[DFT-PBEsol] pyrite-type SiN2, ε = +2% along [111], all other strain components zero: frequency of the lowest Γ-point optical mode (negative values denote imaginary frequencies) = 396.0 cm-1, one-third of the trace of the high-frequency dielectric tensor = 5.652, static refractive index n(0) averaged over directions = 2.377, refractive index difference n_e − n_o = 0.028
[DFT-r2SCAN] Zn2SbTe (P-6m2, hexagonal): mean density of states in a window of roughly ±0.2 eV centred on E_F = 0.350 states/eV per atom, free-carrier plasma energy averaged over all directions = 5.515 eV, in-plane Drude plasma frequency = 6.196 eV, Drude plasma frequency for light polarized along c = 3.805 eV, (ρλ)_avg over directions = 15.65 10⁻¹⁶ Ω m², ρλ perpendicular to the c-axis = 12.21 10⁻¹⁶ Ω m²
[DFT-PBEsol] Nb4Au (I4/m) (remark: without LO-TO splitting): ω_max(Γ) = 229 cm-1
[DFT-HSE06] ZnTaGe2 (P4/nmm, tetragonal) (remark: doubtful: the cell is unstable against strain in DFT): second-order elastic constant C11 = 231.7 GPa, second-order elastic constant C12 = 109.6 GPa, second-order elastic constant C13 = 91.29 GPa, second-order elastic constant C33 = 136.0 GPa, second-order elastic constant C44 = -43.55 GPa